First-principles data

formula; symmetry; case; theory; remark; result
monoclinic Ca₃Co₂V₃O₁₂; C2/c; -; r2SCAN+U; the magnetic order is undecided; magnetic moment 0.17 μB per atom
monoclinic W₁₈Si₃₆C; Pm; no spin; r²SCAN; -; ΔE_f -0.22 eV per atom